Simulation summary

According to rev-vdW-DF2, the reaction Ru(CH3)Cl3* + H* → RuCl3* + CH4* on Al-terminated RuAl(100) has a Ru-C distance in the transition state (breaking bond) of 2.25 Å, a C-H distance in the transition state (forming bond) of 1.49 Å, a magnitude of the transition state's imaginary frequency (rigid slab) of 735 cm-1, a net Bader charge on the adsorbate in the transition state of -2.57 e and a zero-point correction to the forward barrier of 0.03 eV.

According to rev-vdW-DF2, the reaction Ru(C6H6)(chd)* → Ru(chd)* + C6H6* on Ru(0001) precovered with 5.0 O per nm² (1.59 nm² cell, chd: 1,3-cyclohexadiene) (remark: DFT didn't follow the whole path; the saddle is mainly another motion than the bond's breaking) has a Ru-C distance in the transition state (breaking bond) of 2.20 Å, a magnitude of the transition state's imaginary frequency (rigid slab) of 62 cm-1, a net Bader charge on the adsorbate in the transition state of 0.10 e and a zero-point correction to the forward barrier of -0.08 eV.

At the rev-vdW-DF2 level, the reaction Ru(cyclo[CCHCHCHCHCH])(chd)* → Ru(chd)* + cyclo[CCHCHCHCHCH]* on Ru/Si-terminated CsCl-type RuSi(110) (chd: 1,3-cyclohexadiene) shows a Ru-C distance in the transition state (breaking bond) of 2.48 Å, a magnitude of the transition state's imaginary frequency (rigid slab) of 76 cm-1, a net Bader charge on the adsorbate in the transition state of -0.38 e and a zero-point correction to the forward barrier of -0.03 eV.